First-principles data

Formula, Space group, System, Functional, Remark, A_iso(¹⁷⁷Hf) [MHz], Axial part (A∥ − A_iso)/2 of the ¹⁷⁷Hf hyperfine tensor [MHz]
o-hafnium oxide, Pca21, "La–Ta defect pair (LaHf–TaHf), charge +1, spin 1/2, about C1 symmetry, nucleus: Hf with 7 O at 2.00 to 2.32 Å, 2.08 Å from the atom with the most spin", DD-PBE0 on HSE06 geometries, "a lower, rearranged state exists; the electron may be partly the host's own; the isotropic part lacks core polarization", -23.2, -1.01